LDA run on DyAl (Pm-3m), (110) surface, 5.0 Å film (remark: doubtful: the cells may be in different spin or electronic states, so their differences needn't come from the stated change) finished: density of states within about 0.2 eV of the Fermi energy = 0.732 states/eV per atom, spin polarization ratio near the Fermi energy = 0.13 %, largest single-site spin moment (m_max) = 5.188 Bohr magnetons
LDA run on Ni3Ge (I4/mmm) finished: density of states within about 0.2 eV of the Fermi energy = 0.675 states/eV per atom, mean Fermi speed = 3.595 10⁵ m/s
r2SCAN run on La4AgAl (P4/mmm) finished: density of states within about 0.2 eV of the Fermi energy = 1.119 states/eV per atom
GAM run on tetragonal Nb₈Ru (I4/mmm), (101) face, 6.1 Å thick film finished: density of states within about 0.2 eV of the Fermi energy = 1.163 states/eV per atom
HSE06 run on Ti5Te (Cmmm), (100) surface, 8.1 Å film finished: density of states within about 0.2 eV of the Fermi energy = 0.838 states/eV per atom
r2SCAN+SOC run on tetragonal ZrVAg (P4/nmm), (101) face, 11.8 Å thick film finished: density of states within about 0.2 eV of the Fermi energy = 0.965 states/eV per atom
MS0 run on Ta₅Mo₂, film, in (0001) orientation,, film thickness ~13 Å, {111}-oriented with respect to the parent cubic axes, Nb in place of the outermost Ta finished: density of states within about 0.2 eV of the Fermi energy = 1.074 states/eV per atom
LDA run on AuCu3-type YTl₃ (Pm-3m), (111) face, 5.4 Å thick film (remark: doubtful) finished: density of states within about 0.2 eV of the Fermi energy = 0.728 states/eV per atom
HSEsol run on hexagonal Sr₂PdCuAs₂ (P-6m2), (11-20) face, 4.2 Å thick film (remark: doubtful) finished: density of states within about 0.2 eV of the Fermi energy = 0.476 states/eV per atom
r2SCAN run on orthorhombic AuCu₂Zn (Pmmm), (110) face, 17.4 Å thick film finished: density of states within about 0.2 eV of the Fermi energy = 0.284 states/eV per atom
PBEsol run on monoclinic TaMoN (Cm), (010) face, 5.9 Å thick film finished: density of states within about 0.2 eV of the Fermi energy = 0.831 states/eV per atom
LDA run on AuIn₃, film, in (100) orientation,, thickness ≈ 10 Å, Ag substituted for the outermost In (remark: doubtful: the cells may differ in a second way, such as a distortion that only some of them made, so their differences needn't come from the stated change) finished: density of states within about 0.2 eV of the Fermi energy = 0.505 states/eV per atom
HSE06 run on Pt₈Al, film, in (100) orientation,, film thickness ~8 Å, {110}-oriented with respect to the parent cubic axes, Cu in place of the outermost Pt finished: density of states within about 0.2 eV of the Fermi energy = 0.427 states/eV per atom
HSE03 run on ZrAuGa (P63mc) finished: density of states within about 0.2 eV of the Fermi energy = 0.256 states/eV per atom
r2SCAN run on Cs4PtO4 (C2/m), (010) surface, 13.2 Å film finished: density of states within about 0.2 eV of the Fermi energy = 1.148 states/eV per atom
HSE06 run on tetragonal BaPd₂Sn₂ (P4/nmm), (100) face, 4.7 Å thick film finished: density of states within about 0.2 eV of the Fermi energy = 0.499 states/eV per atom